First-principles data

## rhombohedral MgSc$_4$PtCu$_2$ (10$\bar{1}$0) surface [R$\bar{3}$m], 6.7-Å-thick slab
HISS results
work function: 3.38 eV

## Sr$_2$PdIn$_2$, (001) slab, ~11 Å thick, indexed on the ordered crystal's axes
vdW-DF-cx results
work function: 3.22 eV